First-principles data

We ran r2SCAN meta-GGA on Si on Ga's site at the Ga core of the perfect 60° dislocation in GaP (gallium monophosphide) (No. 216) (Burgers vector 1/2⟨110⟩, line along ⟨110⟩, glide plane (111), core structure: glide set, with a 5/7 ring and a single period, one defect per 15.4 Å of line) and found that its distance from Si to its nearest atom (in the bulk, charge +1) is 2.29 Å and its Löwdin charge of Si (in the bulk, charge +1) is 0.47 e.